First-principles data

Compound	Case	Functional	Remark	Vertical trap level ET − EV(Si) for charge +2 → +1 [eV]	Lattice relaxation energy following the vertical +2 → +1 transition [eV]	Mass-weighted structural difference between the equilibrium geometries in charge states +2 and +1 [amu^½ Å]
interstitial Si near the interface of SiO2 on Si(001) (model 3)	2.3 Å into the amorphous SiO2 from interface 1, bonded to 2 O + 2 Si at charge +2, bonded to 3 Si at charge -2	HSE	one site in one model; a metastable level; includes a wider rearrangement of the stack; the defect moves or rebonds away from this site; its depth differs with its charge; this method missed its lab check; includes rebonding	0.84	0.71	4.9